Simulation summary

When the reaction [C2H3O2]* + CoCp(CO)2 → [C2H3O2]Co(C5H5)(CO)* + CO (CoCp(CO)2 = dicarbonyl(cyclopentadienyl)cobalt) at a full inhibitor layer of acetic acid (bound by AcOH → C2H3O2* + ½ H2; 7.6 per nm²) on clean (0001) surface of ruthenium (10 Pa gas pressure, 1.57 nm² cell) is calculated with transition-state theory on r2SCAN+rVV10 (remark: not checked against measurements; its electronic state is in doubt; with estimated vibrations), the Arrhenius activation energy for reaction from the adsorbed state (250 °C) is 2.37 eV, the log10 of the forward prefactor in s⁻¹ at 250 °C, with the adsorbed state as the initial state is 11.6, the log10 of the rate constant from the adsorbed state in s⁻¹ at 250 °C is -11.2, the log kb (base 10, backward reaction, s⁻¹) at 250 °C is 10.3 and the log10 of the reaction probability per impingement at T = 250 °C is -24.9.
We ran transition-state theory on optB88-vdW//r2SCAN+rVV10 on the reaction O-H* + Hf(OiPr)4 → O-Hf(OiPr)3* + iPrOH (Hf(OiPr)4 = tetraisopropoxohafnium) on amorphous HfO2 film surface with an areal OH density of 6.7/nm² (10 Pa gas pressure, 2.39 nm² cell) (remark: r2SCAN+rVV10 missed its lab check on sticking probabilities; one patch of a glass that a learned potential made) and found that its Arrhenius activation energy for reaction from the adsorbed state (250 °C) is 0.72 eV, its log10 of the rate constant from the adsorbed state in s⁻¹ at 250 °C is 5.8, its log kb (base 10, backward reaction, s⁻¹) at 250 °C is 12.7 and its log10 of the reaction probability per impingement at T = 250 °C is 0.0.
We ran transition-state theory on r2SCAN+rVV10 on the reaction Mo(cht)(CO)3 → C10H7MoO3* + H* (by C-H scission, on the surface's metal atoms; Mo(cht)(CO)3 = tricarbonyl(cycloheptatriene)molybdenum) at a full inhibitor layer of pyridine (bound by pyridine → C5H4N* + ½ H2; 4.5 per nm²) on clean TiN(100) (10 Pa gas pressure, 1.78 nm² cell) (remark: not checked against measurements; a higher saddle may lie on the way; its electronic state is in doubt; with estimated vibrations) and found that its Arrhenius activation energy for reaction from the adsorbed state (250 °C) is 2.98 eV, its log10 of the forward prefactor in s⁻¹ at 250 °C, with the adsorbed state as the initial state is 10.8 and its log10 of the rate constant from the adsorbed state in s⁻¹ at 250 °C is -17.9.
When the reaction [C2H6N]* + AlMe3 → Me* + [C2H6N]AlMe2 (AlMe3 = trimethylaluminium) at a full inhibitor layer of bis(dimethylamino)dimethylsilane (bound by SiMe2(NMe2)2 → SiC4H12N* + C2H6N*; 1.3 per nm²) on bare W(110) (1.48 nm² cell, gas at 10 Pa) is calculated with transition-state theory on r2SCAN+rVV10 (remark: not checked against measurements; from a constrained structure, not a true saddle; the top may be a constrained point on the way into the layer; with estimated vibrations), the Arrhenius activation energy for reaction from the adsorbed state (250 °C) is 0.33 eV, the log10 of the forward prefactor in s⁻¹ at 250 °C, with the adsorbed state as the initial state is 9.7, the log10 of the rate constant from the adsorbed state in s⁻¹ at 250 °C is 6.6 and the log10 of the reaction probability per impingement at T = 250 °C is -5.0.
We ran transition-state theory on r2SCAN+rVV10 on the reaction Ru(dmpd)2 → C14H21Ru* + H* (by C-H scission; Ru(dmpd)2 = bis(2,4-dimethylpentadienyl)ruthenium) on clean (111) surface of copper (10 Pa gas pressure, 1.48 nm² cell) (remark: this method missed its lab check on sticking probabilities) and found that its Arrhenius activation energy for reaction from the adsorbed state (250 °C) is 1.02 eV, its log10 of the forward prefactor in s⁻¹ at 250 °C, with the adsorbed state as the initial state is 12.6, its log10 of the rate constant from the adsorbed state in s⁻¹ at 250 °C is 2.7, its log kb (base 10, backward reaction, s⁻¹) at 250 °C is 6.5 and its log10 of the reaction probability per impingement at T = 250 °C is -3.8.
When the reaction Mo(CO)6 → Mo(CO)5* + CO on α-cristobalite SiO2(101) slab terminated with NH2 at 4.9 groups/nm² (10 Pa gas pressure, 1.63 nm² cell) is calculated with transition-state theory on ωB97M-V//r2SCAN+rVV10 (remark: r2SCAN+rVV10 missed its lab check on sticking probabilities; the slab has a lower form; the surface is metastable, as it has a lower form), the Arrhenius activation energy for reaction from the adsorbed state (250 °C) is 1.12 eV, the log10 of the rate constant from the adsorbed state in s⁻¹ at 250 °C is 1.9, the log kb (base 10, backward reaction, s⁻¹) at 250 °C is 5.1 and the log10 of the reaction probability per impingement at T = 250 °C is -10.7.
We ran transition-state theory on rev-vdW-DF2//r2SCAN+rVV10 on the reaction C5H7O2* + H2O → Hacac + OH* at a full inhibitor layer of acetylacetone (enol) (bound by Hacac → C5H7O2* + ½ H2; 2.7 per nm²) on clean (0001) surface of cobalt (10 Pa gas pressure, 1.47 nm² cell) (remark: r2SCAN+rVV10 missed its lab check on layers' densities and losses; a higher saddle may lie on the way) and found that its Arrhenius activation energy for reaction from the adsorbed state (250 °C) is 0.64 eV, its log10 of the rate constant from the adsorbed state in s⁻¹ at 250 °C is 4.6, its log kb (base 10, backward reaction, s⁻¹) at 250 °C is 12.8 and its log10 of the reaction probability per impingement at T = 250 °C is -7.9.
We ran transition-state theory on r2SCAN+rVV10 on the reaction Ru(C6H6)(chd·H)* + H2 → Ru(chd·H)(H2)* + C6H6 on amorphous MoO3 with 4.1 OH per nm² (a model of molybdenum's native oxide), carrying the product of O-H* + Ru(C6H6)(chd) → O-Ru(C6H6)(chd·H)* (1.46 nm² cell, gas at 10 Pa) (remark: not checked against measurements; a lower path may exist; from a constrained structure, not a true saddle; its electronic state is in doubt; one patch of a glass that a learned potential made; the precursor's own reaction is doubtful; with estimated vibrations) and found that its Arrhenius activation energy for reaction from the adsorbed state (250 °C) is 1.50 eV, its log10 of the forward prefactor in s⁻¹ at 250 °C, with the adsorbed state as the initial state is 11.4, its log10 of the rate constant from the adsorbed state in s⁻¹ at 250 °C is -3.1 and its log10 of the reaction probability per impingement at T = 250 °C is -16.3.
When the reaction O-H* + Si(nPr)(OMe)3 → O-Si(nPr)(OMe)2* + MeOH (Si(nPr)(OMe)3 = trimethoxy(propyl)silane) on amorphous WO3 with an OH density of 4.1 nm⁻², as a model of native W oxide (10 Pa gas pressure, 1.46 nm² cell) is calculated with transition-state theory on HSE06-D3(BJ)//r2SCAN+rVV10 (remark: r2SCAN+rVV10 missed its lab check on sticking probabilities; a higher saddle may lie on the way; an approximate top, which may be no true saddle; one patch of a glass that a learned potential made; with estimated vibrations), the Arrhenius activation energy for reaction from the adsorbed state (250 °C) is 0.72 eV, the log10 of the rate constant from the adsorbed state in s⁻¹ at 250 °C is 4.3, the log kb (base 10, backward reaction, s⁻¹) at 250 °C is 1.4 and the log10 of the reaction probability per impingement at T = 250 °C is -4.9.
When the reaction Mo(CO)6 → Mo(CO)5* + CO on hydroxylated w-ZnO(0001) with 5.6 bridging OH nm⁻² (10 Pa gas pressure, 1.08 nm² cell) is calculated with transition-state theory on HSE06-D3(BJ)//r2SCAN+rVV10 (remark: r2SCAN+rVV10 missed its lab check on sticking probabilities; the polar slab has an unscreened field), the Arrhenius activation energy for reaction from the adsorbed state (250 °C) is 0.94 eV, the log10 of the rate constant from the adsorbed state in s⁻¹ at 250 °C is 4.0, the log kb (base 10, backward reaction, s⁻¹) at 250 °C is 4.0 and the log10 of the reaction probability per impingement at T = 250 °C is -8.0.
We ran transition-state theory on r2SCAN+rVV10 on the reaction Si-H* + Ru(tmm)(CO)3 → Si-Ru(CO)3(tmm·H)* (Ru(tmm)(CO)3 = tricarbonyl(trimethylenemethane)ruthenium) at a full inhibitor layer of butanethiol (bound by BuSH + NH2* → C4H9S* + NH3; 3.4 per nm²) on Si(100)-(2×1), with one NH2 and one H on each dimer, and every NH2 on the same side of the row (1.18 nm² cell, gas at 10 Pa) (remark: not checked against measurements; an unconfirmed saddle; with estimated vibrations) and found that its Arrhenius activation energy for reaction from the adsorbed state (250 °C) is 1.79 eV, its log10 of the forward prefactor in s⁻¹ at 250 °C, with the adsorbed state as the initial state is 12.3, its log10 of the rate constant from the adsorbed state in s⁻¹ at 250 °C is -4.9, its log kb (base 10, backward reaction, s⁻¹) at 250 °C is 2.8 and its log10(r_fwd / s⁻¹) per site at 250 °C, reverse reaction neglected is -14.8.
When the reaction MoO2Cl2 → MoOCl2* + O* at a full inhibitor layer of (dimethylamino)trimethylsilane (bound by SiMe3(NMe2) → SiC5H14N* + ½ H2; 0.9 per nm²) on clean (010) surface of orthorhombic NiSi (Pnma, b < a and b < c) (10 Pa gas pressure, 1.13 nm² cell) is calculated with transition-state theory on r2SCAN+rVV10 (remark: not checked against measurements; from a constrained structure, not a true saddle; the slab has a lower form; with estimated vibrations), the Arrhenius activation energy for reaction from the adsorbed state (400 °C) is 0.01 eV, the log10 of the forward prefactor in s⁻¹ at 400 °C, with the adsorbed state as the initial state is 13.2, the log10 of the rate constant from the adsorbed state in s⁻¹ at 400 °C is 13.1, the log kb (base 10, backward reaction, s⁻¹) at 400 °C is 11.3 and the log10(r_fwd / s⁻¹) per site at 400 °C, reverse reaction neglected is 4.2.
We ran transition-state theory on rev-vdW-DF2//r2SCAN+rVV10 on the reaction MoO2Br* + H2 → MoHO2* + HBr on amorphous Al2O3 with 7.2 OH per nm², carrying the product of O-H* + MoO2Br2 → O-MoO2Br* + HBr (1.11 nm² cell, gas at 10 Pa) (remark: not checked against measurements; one patch of a glass that a learned potential made; the slab has a lower form) and found that its Arrhenius activation energy for reaction from the adsorbed state (250 °C) is 1.59 eV, its log10 of the rate constant from the adsorbed state in s⁻¹ at 250 °C is -4.6, its log kb (base 10, backward reaction, s⁻¹) at 250 °C is 7.9, its −kB d ln k_des/d(1/T) of the gaseous product at 250 °C is 0.21 eV, its log10 of the first-order rate constant for desorption of the gaseous product in s⁻¹ at 250 °C is 12.2 and its log10 of the reaction probability per impingement at T = 250 °C is -17.7.
We ran transition-state theory on ωB97M-V//r2SCAN+rVV10 on the reaction Ru(dmpd)* + H2 → RuH* + Hdmpd on β-Si3N4(0001) with 6.0 OH and 6.0 NH per nm², carrying the product of O-H* + Ru(dmpd)2 → O-Ru(dmpd)* + Hdmpd (1.50 nm² cell, gas at 10 Pa) (remark: not checked against measurements; a spin crossing wasn't calculated; the precursor's own reaction is doubtful; the saddle may be that of another motion; the slab has a lower form) and found that its Arrhenius activation energy for reaction from the adsorbed state (250 °C) is 0.38 eV, its log10 of the rate constant from the adsorbed state in s⁻¹ at 250 °C is 10.2, its log kb (base 10, backward reaction, s⁻¹) at 250 °C is 12.3 and its log10(r_fwd / s⁻¹) per site at 250 °C, reverse reaction neglected is 1.3.
When the reaction N-H* + MoF6 → N-MoF5* + HF on θ-TaN(0001) with a complete NH layer occupying the sites of the next N layer (10 Pa gas pressure, 0.89 nm² cell) is calculated with transition-state theory on r2SCAN+rVV10 (remark: this method missed its lab check on sticking probabilities; includes a rearrangement of the surface; its electronic state is in doubt), the Arrhenius activation energy for reaction from the adsorbed state (250 °C) is 1.50 eV, the log10 of the forward prefactor in s⁻¹ at 250 °C, with the adsorbed state as the initial state is 11.5 and the log10 of the rate constant from the adsorbed state in s⁻¹ at 250 °C is -3.0.
When the reaction O-H* + Ru(tmm)(CO)3 → O-Ru(CO)3(tmm·H)* (Ru(tmm)(CO)3 = tricarbonyl(trimethylenemethane)ruthenium) at a full inhibitor layer of butylphosphonic acid (bound by BuPO3H2 → PC4H10O3* + H*; 2.8 per nm²), less one molecule per cell, on wz-CoO(0001) with 5.7 bridging OH nm⁻², as a model of the native oxide on cobalt (10 Pa gas pressure, 1.40 nm² cell) is calculated with transition-state theory on r2SCAN+rVV10 (remark: not checked against measurements; the reference layer relaxed to a lower form; with estimated vibrations), the Arrhenius activation energy for reaction from the adsorbed state (250 °C) is 1.49 eV, the log10 of the forward prefactor in s⁻¹ at 250 °C, with the adsorbed state as the initial state is 12.9, the log10 of the rate constant from the adsorbed state in s⁻¹ at 250 °C is -1.4, the log kb (base 10, backward reaction, s⁻¹) at 250 °C is 1.7 and the log10(r_fwd / s⁻¹) per site at 250 °C, reverse reaction neglected is -6.5.